defect chalcopyrite HgAl2Te4 by r2SCAN -> calculated density 5.51 g/cm3, decomposition energy (negative if stable) -22 meV/atom, E_coh per atom 2.87 eV atom⁻¹ [experiment: density 5.81 g/cm³ (defect chalcopyrite, structure assignment marked uncertain)]
calcium silver germanide (CaAg2Ge2) (I4/mmm) by PBEsol -> calculated density 6.71 g/cm3, decomposition energy (negative if stable) -31 meV/atom, total DOS at the Fermi energy 0.27 per eV per atom
monoclinic Co3Se4 by r2SCAN+rVV10 -> calculated density 7.05 g/cm3, decomposition energy (negative if stable) 25 meV/atom, E_coh per atom 4.00 eV atom⁻¹, total DOS at the Fermi energy 0.13 per eV per atom [experiment: Co3Se4 (bornhardtite, Fd-3m): density 6.17 g/cm³]
titanium tantalum carbide (Ti2TaC3) (Pnma) by r2SCAN -> calculated density 8.25 g/cm3, decomposition energy (negative if stable) -2 meV/atom, E_coh per atom 7.64 eV atom⁻¹, total DOS at the Fermi energy 0.25 per eV per atom
V3S (P42/nbc) by r2SCAN -> calculated density 6.17 g/cm3, decomposition energy (negative if stable) 32 meV/atom, E_coh per atom 4.87 eV atom⁻¹, total DOS at the Fermi energy 0.63 per eV per atom
ordered Cd0.5Zn0.5GeP2 (I-4) by r2SCAN -> calculated density 4.38 g/cm3, decomposition energy (negative if stable) 12 meV/atom, E_coh per atom 3.20 eV atom⁻¹
harmunite (CaFe2O4) by r2SCAN -> calculated density 4.85 g/cm3, decomposition energy (negative if stable) 19 meV/atom, E_coh per atom 5.39 eV atom⁻¹ [experiment: density 4.68 g/cm³]
Zr2B (R-3m) by r2SCAN -> calculated density 6.28 g/cm3, decomposition energy (negative if stable) 32 meV/atom, E_coh per atom 6.34 eV atom⁻¹, total DOS at the Fermi energy 0.53 per eV per atom
PtSi (P212121) by r2SCAN -> calculated density 12.24 g/cm3, decomposition energy (negative if stable) -33 meV/atom, E_coh per atom 5.87 eV atom⁻¹, total DOS at the Fermi energy 0.23 per eV per atom [experiment: PtSi (Pnma): density 12.4 g/cm³ (300 K)]
intermetallic NaSrCu (Cmcm) by r2SCAN -> calculated density 3.00 g/cm3, decomposition energy (negative if stable) 34 meV/atom, E_coh per atom 2.27 eV atom⁻¹, total DOS at the Fermi energy 0.52 per eV per atom
intermetallic MgNi4Al3 (R-3m) by r2SCAN -> calculated density 5.81 g/cm3, decomposition energy (negative if stable) 12 meV/atom, E_coh per atom 4.43 eV atom⁻¹, total DOS at the Fermi energy 0.45 per eV per atom
intermetallic Dy2Pd2Ga (Immm) by r2SCAN -> calculated density 9.89 g/cm3, decomposition energy (negative if stable) 39 meV/atom, total DOS at the Fermi energy 0.53 per eV per atom
gallium iridium oxide (GaIrO4) (I4_1md) by r2SCAN -> calculated density 8.72 g/cm3, decomposition energy (negative if stable) -7 meV/atom, E_coh per atom 4.88 eV atom⁻¹, total DOS at the Fermi energy 0.11 per eV per atom
BiTeBr (Pmmn) by r2SCAN+rVV10 -> calculated density 6.45 g/cm3, decomposition energy (negative if stable) 80 meV/atom, E_coh per atom 2.65 eV atom⁻¹ [experiment: BiTeBr (P3m1): density 6.65 g/cm³ (experimental density)]
cesium chromium telluride (Cs2Cr3Te6) (C2/m) by r2SCAN -> calculated density 5.23 g/cm3, decomposition energy (negative if stable) 8 meV/atom, E_coh per atom 3.03 eV atom⁻¹, total DOS at the Fermi energy 0.20 per eV per atom
Hg2TeO5 (Pna2_1) by r2SCAN+rVV10 -> calculated density 9.45 g/cm3, decomposition energy (negative if stable) -3 meV/atom, E_coh per atom 3.09 eV atom⁻¹
strontium zinc germanide (Sr4Zn3Ge) (C2/m) by r2SCAN -> calculated density 4.18 g/cm3, decomposition energy (negative if stable) 33 meV/atom, E_coh per atom 2.28 eV atom⁻¹, total DOS at the Fermi energy 0.56 per eV per atom
nickel platinum fluoride (NiPtF6) (R-3) by r2SCAN -> calculated density 6.42 g/cm3, decomposition energy (negative if stable) -86 meV/atom, E_coh per atom 3.75 eV atom⁻¹ [experiment: density 6.35 g/cm³ (LiSbF6 type, powder)]
NiAs-type CuSn (P63/mmc) by r2SCAN -> calculated density 8.14 g/cm3, decomposition energy (negative if stable) 10 meV/atom, E_coh per atom 3.54 eV atom⁻¹, total DOS at the Fermi energy 0.31 per eV per atom
potassium sodium manganese oxide (KNaMnO2) (Cccm) by r2SCAN+U -> calculated density 3.20 g/cm3, decomposition energy (negative if stable) -19 meV/atom
Gd6C3Cl5 (C2/m) by r2SCAN -> calculated density 6.20 g/cm3, decomposition energy (negative if stable) -6 meV/atom, E_coh per atom 5.43 eV atom⁻¹, total DOS at the Fermi energy 0.11 per eV per atom
Sb4Te3 (R-3m) by rev-vdW-DF2 -> calculated density 6.38 g/cm3, decomposition energy (negative if stable) 4 meV/atom, total DOS at the Fermi energy 0.03 per eV per atom
WMoO4 (P21/c) by r2SCAN+U -> calculated density 8.11 g/cm3, decomposition energy (negative if stable) 38 meV/atom, total DOS at the Fermi energy 0.08 per eV per atom
lead palladium bromide (PbPdBr6) (C2/c) by r2SCAN -> calculated density 5.39 g/cm3, decomposition energy (negative if stable) 19 meV/atom, E_coh per atom 2.45 eV atom⁻¹
strontium bismuth oxide (Sr3Bi2O) (Pbam) by r2SCAN -> calculated density 6.22 g/cm3, decomposition energy (negative if stable) 68 meV/atom, E_coh per atom 3.74 eV atom⁻¹
intermetallic Ni2Pt7 (P-31m) by r2SCAN -> calculated density 18.78 g/cm3, decomposition energy (negative if stable) -7 meV/atom, E_coh per atom 5.52 eV atom⁻¹, total DOS at the Fermi energy 0.65 per eV per atom
CaMg2Sb2 (P-3m1) by r2SCAN -> calculated density 3.88 g/cm3, decomposition energy (negative if stable) -98 meV/atom, E_coh per atom 3.01 eV atom⁻¹ [experiment: density 3.95 g/cm³ (Al2CaSi2 type, direct density measurement)]
ullmannite-type BiIrS by r2SCAN -> calculated density 12.15 g/cm3, decomposition energy (negative if stable) -29 meV/atom, E_coh per atom 4.44 eV atom⁻¹ [experiment: density 12.41 g/cm³ (pyrite type, 298 K, ordered, X-ray density)]
yttrium aluminum silicide (Y6AlSi2) (Immm) by r2SCAN -> calculated density 4.36 g/cm3, decomposition energy (negative if stable) 7 meV/atom, E_coh per atom 4.77 eV atom⁻¹, total DOS at the Fermi energy 0.61 per eV per atom
cesium lithium titanium oxide (Cs2Li2TiO4) (P-1) by r2SCAN+rVV10 -> calculated density 4.34 g/cm3, decomposition energy (negative if stable) -17 meV/atom, E_coh per atom 4.82 eV atom⁻¹
cubic antiperovskite Sr3BiN by r2SCAN+rVV10 -> calculated density 5.74 g/cm3, decomposition energy (negative if stable) -173 meV/atom, E_coh per atom 3.75 eV atom⁻¹
cesium lithium mercury telluride (CsLiHgTe2) (I-4m2) by r2SCAN+rVV10 -> calculated density 5.97 g/cm3, decomposition energy (negative if stable) -48 meV/atom, E_coh per atom 2.55 eV atom⁻¹